DFT results

With TASK, we obtain for a Si vacancy near the interface of SiO$_2$ on the polar faces of 4H-SiC (model 3) (5.8 Å into 4H-SiC from interface 1 (Si face, (0001), 4H-SiC/SiO$_2$), site bonded to 4 C) (remark: one site in one model; the defect moves or rebonds away from this site; the same calculation in HSE06 missed its lab check) a transition level above valence band of 4H-SiC (0/-1) of 1.10 eV.